[MACE-MPA-0 (machine-learned potential)] Ag2CuAl4 (R3m): formation energy = -0.06 eV per atom
[DFT (r2SCAN)] Na2Bi2O2SSe (Cm): formation energy = -1.06 eV per atom